| Formula | Space group | System | Theory | Remark | Result |
|---|---|---|---|---|---|
| α-cristobalite SiO2(101) with 4.9 single silanols per nm² | - | band of the symmetric Si-O stretch of O bonded to C and Si (mixed with the skeletal bend at Si bonded to C and three O; one mode per cell) at the reacting site after the step O-H* + Si(nPr)(OMe)3 → O-Si(nPr)(OMe)2* + MeOH, 1.6 nm² cell | PBEsol | not checked against measurements; the product may have lower forms | IR intensity per cell with the field normal to the surface 18 km/mol |
| unsupported 6-cation-layer slab model of the (100) surface of cubic fluorite CeO₂ (Fm-3m) | - | εxx = εyy = -2%, clean slab | r2SCAN+rVV10 | this method missed its lab check | interlayer relaxation between cation layers 1 and 2 relative to the bulk (numbered from the surface, averaged over both faces) 1.1 %; interlayer relaxation between cation layers 2 and 3 relative to the bulk (numbered from the surface, averaged over both faces) 0.3 %; interlayer relaxation between cation layers 3 and 4 relative to the bulk (numbered from the surface, averaged over both faces) 0.1 % |
| stibnite Sb₂S₃ | Pnma | Na replacing Sb, Wyckoff 4c, CN = 6 (S), d_avg = 2.84 Å | DD-RSH-CAM | a lower state may be missing | minimum stable charge q_min -2 e |
| monoclinic ZrO₂ | - | B replacing Zr, defect charge -1, off-center B resembling an interstitial next to a vacancy, scattering by free carriers excluded, 1e20 defects per cm³ | HSE06 (partly with r2SCAN force constants) + T-matrix and Boltzmann transport | the same calculation in r2SCAN missed its lab check on dopants that give free carriers; the defect's scattering is probably a little low; the host's anharmonic force constants fit less well than usual | defect contribution to the mean phonon scattering rate at 1.5 THz 7.3 ns⁻¹; defect contribution to the mean phonon scattering rate at 3 THz 110 ns⁻¹ |
| bixbyite In₂O₃ | - | Sn–vacancy complex (Sn_In–V_In), In sites: CN = 6 to O, d_avg = 2.18 Å, and CN = 6 to O, d_avg = 2.19 Å, M = 2 μB (q = +2), 1 μB (q = +1) | r2SCAN | one charge would lose its carrier to a band; the host also self-traps holes; such barriers missed their lab check, and real ones can be far lower | classical hole capture barrier at charge +1 from the configuration coordinate diagram 0.15 eV |
| interstitial O in amorphous Ga-Zn oxide (Ga:Zn = 1:2) | - | mean over sites | r2SCAN + transition-state theory | a learned potential made the glass; not checked against measurements; it may sooner change its charge at some sites; a lower hop is often missed | log10 of the lowest-barrier jump rate of the surplus oxide ion, s⁻¹, charge state -2, T = 100 °C 2.5; log10 of the lowest-barrier jump rate of the surplus oxide ion, s⁻¹, charge state -2, T = 250 °C 5.5; log10 of the lowest-barrier jump rate of the surplus oxide ion, s⁻¹, charge state -2, T = 400 °C 7.2 |
| reaction Co(iPr-amd)2(g) + SiH3N(CH3)2(g) → CoSi(s) + CH3NCH2(g) + 4 CH3CCH(g) + 2 CH3CN(g) + 8 H2(g) + N2(g) | - | iPr-amd: N,N'-diisopropylacetamidinate | rev-vdW-DF2 | this method missed its lab check, putting depositions too far uphill | reaction energy without zero-point or thermal corrections 12.66 eV; free energy change of the reaction at 200 °C, 1 bar of each gas 0.69 eV; free energy change of the reaction at 300 °C, 1 bar of each gas -1.35 eV; free energy change of the reaction at 400 °C, 1 bar of each gas -3.41 eV |
| Ag | Fm3̄m | S on Ag's site at the coherent twin boundary on (111), vs. its position in the bulk host | PBEsol on rescaled r2SCAN geometries (VASP) | not checked against measurements | segregation energy in a hexagonally stacked layer 0.0 Å from the fault centre -0.040 eV; site energy ΔE in a cubic (ABC) stacking environment, 2.4 Å from the central plane of the planar defect -0.040 eV |
| ScF₃ (bulk) | Pm-3m | etch reaction ScF3(s) + 3 Hacnac(g) → Sc(acnac)3(g) + 3 HF(g) (acnac = 4-iminopent-2-en-2-olate) | RPBE//r2SCAN+rVV10 | only r2SCAN+rVV10 has a lab check's verdict | ΔE_rxn per atom removed (overall reaction) 3.05 eV |
| 4H-SiC | - | Mg–F complex (Mg_Si–Fᵢ), 4H polytype, charge 0, Cs symmetry, local vibrational mode: the 2nd highest of 6, mainly a stretch of C-F | r2SCAN | may lie within the host's longitudinal optical band | harmonic vibrational frequency 968 cm⁻¹; harmonic frequency with ²⁶Mg replacing ²⁴Mg at the defect's Mg site 967 cm⁻¹ |
| WF₆(ads) on Si-terminated t-WSi₂(112) (I precoverage = 4.8 nm⁻²) | - | in-plane cell area 1.24 nm² | rev-vdW-DF2 | - | net QTAIM charge on the adsorbate -0.16 e; ΔWF on adsorption 0.34 eV; highest harmonic vibrational frequency of the adsorbate 694 cm⁻¹ |
| monoclinic HfO₂ | P2₁/c | Lu–Li complex (Lu_Hf–Liᵢ), ground-state structure at each charge state q | HSE06 | the supercell may bias an open shell's anisotropy; not checked against measurements | lowest eigenvalue of the elastic dipole tensor in charge state +1, with the Fermi level at the VBM (positive for lattice expansion) 7.0 eV; median eigenvalue of Pij for q = +1 and EF = Ev (positive = lattice expansion) 9.1 eV; largest principal value of the elastic dipole tensor in charge state +1 with the Fermi level at the VBM (positive for lattice expansion) 16.9 eV |
| reaction SiHCl₃* → SiCl₃* + H* on Si-terminated tetragonal MoSi₂(112) precovered with 8.1 CO per nm² | - | in-plane cell area 1.24 nm² | harmonic transition-state theory on optB88-vdW//rev-vdW-DF2 | the same calculation in rev-vdW-DF2 missed its lab check on clean surfaces' barriers; the layer has a lower arrangement that the search missed; the surface itself rearranges; counts from the reactant's rearranged layer; the top may be too high, as its layer is in a higher form than the reactant's; may include a further rebuilding of the surface; any barrier to entering the layer is left out; only an estimate, as no saddle converged; may be too fast, as any rise to the separated fragments isn't counted | log₁₀ of the reaction probability per gas-surface collision at 300 °C, without blocking by the layer -5.8 |
| clean (0001) facet of α-phase Al₂O₃ | - | ordered monolayer of the phosphonic acid C7H9O3P (R-PO(OH)2 → RPO3H* + H*, R = benzyl, H* on a surface anion) | rev-vdW-DF2 | not checked against measurements; a small difference, which magnifies errors; at one density or more, protons moved, so the layer isn't quite the equation's product; at one density or more, includes a rearrangement of the surface | incremental reaction energy per added molecule (2.56 → 3.41 nm⁻², negative if exothermic) -1.9 eV |
| Si₂H₆* → SiH₃SiH₂* + H* elementary reaction on Si-terminated PtSi ((011) facet, axes b < a < c) with an Pt precoverage of 17.7 per nm² | - | in-plane cell area 1.58 nm² | rev-vdW-DF2 | this method missed its lab check on clean surfaces' barriers; a pose with a barely broken bond is lower; an adsorbed state may be short-lived; no saddle, as the path falls straight to the products; a reactant or product has no intact minimum | proposed-path peak energy vs. separately adsorbed products 1.51 eV |
| hexagonal BN | - | N-on-B antisite defect, net spin moment: 0 μB for charge +2, 1 μB for charge +1 | HSE06 | such energies were too low in their lab check | photon energy of vertical emission on electron capture at charge +2, if radiative 4.83 eV; Franck-Condon photoionization energy for hole release from charge +2 0.71 eV |
| the gas-phase oxidative addition Rh(C2H4)2(acac) + CH3OH → RhH(C2H4)2(CH3O)(acac) | - | acac: acetylacetonate | PBE0-D3(BJ)//ωB97X-D3(BJ) | the same calculation in ωB97M-V missed its lab check on activation energies | singlet TS enthalpy relative to isolated reactants (T = 298 K) 158.4 kJ/mol |
| amorphous-phase TiSi₂O₆ | - | reaction Ti-O + NH3 → Ti-NH2 + H-O of one molecule with one Ti-O bond, single typical site: bond length 1.79 Å, Ti under attack with 5 O neighbors, departing O with 2 Ti neighbors and a bond angle of 120° | r2SCAN+rVV10 | this method missed its lab check on reaction energies; a learned potential made the glass; other bonds change too; the search is unsure in glasses with a metal; the attacked bond doesn't fully break | ΔE_rxn (vs. free molecule + empty glass, negative = favourable) 0.38 eV |
| amorphous In-Ga-Zn-O (In:Ga:Zn = 1:1:4) | - | O atom (bonded to 1 In and 3 Zn; 3.45 Å from the defect) at an O vacancy holding one H (charge -1; as H on metal; the missing O was bonded to 1 In and 2 Zn; nearest metals Zn at 1.6 Å, Zn at 1.8 Å, In at 1.8 Å, Zn at 2.8 Å and In at 2.9 Å) | r2SCAN | not checked against measurements; a learned potential made the glass; metals trap two of the electrons, and in HSE06 such forms are almost never as stable as charge +1; without the cell's charged background, about 0.2 eV higher per unit of positive charge; with the core hole its sign may differ | initial-state O 1s core-level shift (CLS) from the mean O binding energy in the defect-free film -0.19 eV; O 1s BE shift (initial state only, same atom, defective minus pristine) -0.11 eV |
| rock-salt PbSe | Fm3̄m | Sb replacing Se, using elemental reference phases for the atomic chemical potentials | HSE06 | not checked against measurements | E_form (EF at midgap) 1.67 eV; ground-state defect charge for EF − EV = Eg/2 -1 e; charge-state 0 formation energy (EF at the VB maximum) 2.00 eV; charge-state -1 formation energy (EF at the VB maximum) 2.03 eV |
| glassy phosphosilicate network of composition Si₃₂P₄O₇₄ with 0.125 P atoms per Si | - | reaction P-O + CH3OH → P-OCH3 + H-O of one molecule with one P-O bond, at one 1.59 Å bond chosen for a low-energy saddle point, where the P under attack has 4 O neighbours and the leaving O has 1 P and 1 Si, its other bond lying at 136° to this one | r2SCAN+rVV10 | this method missed its lab check on reaction energies; the glass is a bond-switching model | change in Gibbs free energy on reaction at 1 bar per gaseous species and 25 °C -0.23 eV; change in Gibbs free energy on reaction at 1 bar per gaseous species and 400 °C 0.45 eV; change in Gibbs free energy on reaction at 1 bar per gaseous species and 900 °C 1.30 eV |
| amorphous ZrSiO4 | - | reaction Si-O + H2 → Si-H + H-O of one molecule with one Si-O bond, at one 1.61 Å bond picked for a low transition state, with the attacked Si bonded to 4 O, and the leaving O to 1 Si and 1 Zr at an angle of 126° to the bond | r2SCAN+rVV10 | a learned potential made the glass; the attacked bond doesn't fully break | computed E_LUMO − E_HOMO at Γ for the TS cell 3.63 eV; computed HOMO–LUMO gap of the product cell at Γ 4.35 eV |
| Cu in place of Mo at the coincidence heterointerface of tetragonal MoSi₂(110) and pure Ti(0001) | - | one impurity atom per 0.71 nm², near-coincidence match of 4:9 surface cells, in-plane rotation 0.1°, misfit accommodated by straining the titanium 2.8% and 2.5% | RPBE | the same calculation in r2SCAN missed its lab check; an idealized interface, with no sites tried inside the Ti; the conductor would break within itself first | Rice-Wang change in work of separation per solute atom, solute on the MoSi₂ fracture surface (negative if embrittling) -0.42 eV |
| amorphous Ga-Zn oxide (Ga:Zn = 5:1) | - | O atom (bonded to 2 Ga and 1 Zn; 3.91 Å from the defect) at interstitial H (charge -1; as H on metal; nearest metals Zn at 1.7 Å, Ga at 1.7 Å, Zn at 2.8 Å, Ga at 3.1 Å and Ga at 3.1 Å) | r2SCAN | such values missed their lab check; a learned potential made the glass; usually not the lowest form at this charge | nuclear quadrupole coupling constant C_Q of ¹⁷O 5.77 MHz; quadrupolar asymmetry 0.30 |